DFT results

Hf4Zr2Se7S5, 2D slab | HSE03 (remark: doubtful: it includes the strain energy of another functional's geometry) | energy of mixing from Hf2ZrS6 and Hf2ZrSe6 as such sheets: -1.063 meV/atom